Simulation summary

orthorhombic TiNbMo2 [Imm2], (010)-oriented surface, 6.6 Å thick layer by r2SCAN+rVV10 → WF 4.67 eV
fluorite CdF2 [Fm-3m], (111) surface, 9.5 Å film by DFT (PBE) → mean nearest-neighbour distance 2.379 Å, film thickness t from the outermost nuclear positions 7.979 Å, shortest interatomic distance 2.378 Å
Co2AlSi2 [P-3m1], (10-10) surface, 10.2 Å film by DFT (PBEsol) → computed energy band gap 0.00 eV
tetragonal CsOs2O6 [I4_1/amd], v_O⁰ center, 36-atom supercell, referenced to the pure elements by MACE-MPA-0 (machine-learned potential) → formation energy 3.19 eV
tetragonal IrPd [P4/mmm] by DFT (PBE) → mean atomic volume 14.8 Å^3/atom
Ge2CO2 [I-4m2], sheet, 1 layer by LAK → ionization potential 8.02 eV
ordered Sn0.75Ge0.25TeSe, isolated sheet by DFT (PBE) (remark: doubtful) → WF 4.93 eV
orthorhombic Ni2InSb [Pmn2_1], (100)-oriented surface, 5.8 Å thick layer by DFT-LDA → computed energy band gap 0.00 eV
orthorhombic Nb2W3 [Fmmm], (010)-oriented surface, 4.5 Å thick layer by r2SCAN meta-GGA → WF 4.60 eV
BiCu [P63/mmc], (11-20) surface, 4.4 Å film by r2SCAN meta-GGA → computed energy band gap 0.00 eV [experiment: bulk BiCu (NiAs type, P63/mmc): band gap = 0 eV (a metal, no gap)]
4H-GaSe, isolated sheet, 4-layer by r2SCAN+D3(BJ) → cleaving energy 0.27 J/m²
monoclinic InGa3Al2As2Sb4 [Cm] by DFT (PBE) → mean interatomic distance between gallium and its 4 nearest neighbouring atoms 2.630 Å, mean interatomic distance between indium and its 4 nearest neighbouring atoms 2.750 Å
cubic ordered YbSe0.75S0.25 [Pm-3m] by r2SCAN meta-GGA → mean atomic volume 23.9 Å^3/atom
α-GaN, (11-20)-oriented surface, 11.1 Å thick layer by PBE0@PBE → computed energy band gap 3.78 eV [experiment: bulk GaN (hexagonal, P63mc): band gap = 3.4 eV]
scheelite-type CaZnF4, (001)-oriented surface, 8.4 Å thick layer by DFT (PBE) → EA 3.31 eV
trigonal HfZr2N3 [P-3m1], (10-10)-oriented surface, 11.1 Å thick layer by SevenNet-0 (machine-learned potential) → γ_surf 2.00 J/m²